cubic Mn₇CdO₁₂, neutral vacant manganese site (Va_Mn) (4-fold site), 40 atoms per supercell, pure elements as reference | DFT (r2SCAN) | formation energy 4.91 eV